crystal	symmetry	system	experiment	theory	remark	EA [eV]
LiSr2NH2(1 0 1) slab	Pnma	outermost layer SrH, subsurface H, from the bulk band edges	-	r²SCAN	-	0.9
BaZnAsF	P4/nmm	(102) surface, ending in ZnF over BaAs, from the bulk band edges	-	HSE	-	2.7
MgFeSn2O6(1 -1 1) slab	P1	outermost layer O, subsurface 2 O, from the bulk band edges	-	r2SCAN+U	-	4.8
Zr3(AsO4)4(O2)2(0 1 0) slab	P-1	outermost layer O, subsurface O and O, from the bulk band edges	-	HSE	-	6.4
KBiP2S6(0 0 1) slab	P21	outermost layer half a layer of K, subsurface S, from the bulk band edges	-	HSE	-	2.3
MgBeSn2P4(1 1 0) slab	I-4	outermost layer P, subsurface MgSn, from the bulk band edges	-	HSE	-	3.6
Ba2ErCl7	P21/c	(010) surface, ending in Ba over Cl and Cl, from the bulk band edges	-	HSE	4f levels left out	0.7
GeSb4S7(1 0 1) slab	P21/m	outermost layer half a layer of S, subsurface half a layer of S and SbS, from the bulk band edges	-	HSE	-	4.3
BaGa2O3S(0 1 0) slab	Imm2	outermost layer 2 O, subsurface 2 Ga, from the bulk band edges	-	r²SCAN	-	3.5
nickel orthoborate(0 0 1) slab	Pnnm	outermost layer Ni, subsurface 2 O, from the bulk band edges	-	HSE	-	1.9
Sc2Mo3O12	Pbcn	(010) surface, ending in 4 O over Mo and 2 Mo, from the bulk band edges	-	HSE	-	5.5
strontium orthostannate(0 0 1) slab	Cmce	outermost layer half a layer of O, subsurface O, from the bulk band edges	-	r²SCAN	-	2.7
CsSmS2(0001) slab	R-3m	outermost layer half a layer of Cs, subsurface S, from the bulk band edges	-	HSE	4f levels left out	-0.6
Bi4Sb2S9(1 1 -1) slab	C2/c	outermost layer half a layer of Bi2S2, subsurface S, from the bulk band edges	-	r2SCAN+rVV10	-	3.8
Y2ScN3(1 0 3) slab	Immm	outermost layer Y2ScN3, subsurface Y2ScN3, from the bulk band edges	-	HSE	-	2.7
CsSmZnTe3(0 1 1) slab	Cmcm	outermost layer Zn, subsurface 2 Te, from the bulk band edges	-	HSE	4f levels left out	3.2
6H-perovskite Ba3CaSb2O9(0 0 1) slab	-	outermost layer half a layer of BaO, subsurface O and Sb, from the bulk band edges	-	r²SCAN	-	1.9
3R-tungsten diselenide(0001) slab	-	outermost layer Se, subsurface W, from the bulk band edges	WSe2 (P63/mmc): electron affinity 4 eV (n-type)	r2SCAN+rVV10	-	3.8
silver bismuth tungstate(1 1 2) slab	I-4	outermost layer O, subsurface O, from the bulk band edges	-	HSE	-	4.0
HgIn4P4S(01-120) slab	R3m	outermost layer Hg, subsurface In4P4S, from the bulk band edges	-	r2SCAN+rVV10	-	4.6
La3CoInS7(10-10) slab	P63	outermost layer half a layer of Co, subsurface S, from the bulk band edges	-	r²SCAN	-	4.7
Sm2O2Se(0001) slab	P-3m1	outermost layer O, subsurface Sm, from the bulk band edges	-	r²SCAN	4f levels left out	2.2
Sr3Nb2O8(0001) slab	R-3m	outermost layer Sr, subsurface 3 O, from the bulk band edges	-	r²SCAN	-	-0.5
Sr3MoO6(01-12) slab	R-3	outermost layer Sr, subsurface 2 O and Sr, from the bulk band edges	-	HSE	-	1.2